Computed values

Calculations on (001)-oriented polar orthorhombic ZrO2 (space group Pca2_1) between short-circuited titanium-terminated TiN(111) electrodes (8 cation planes thick, rock-salt TiN strained to fit the film, abrupt single-domain model, polarization counted from cubic fluorite, with 1/2 F added for each outermost cation at its top interface, at the bottom electrode) with r2SCAN+rVV10 (remark: this method missed its lab check; a band edge is near the Fermi level in r2SCAN+rVV10, so carriers may spill into the film; includes any change in the interface's bonding) yield an effective screening length of 0.055 Å.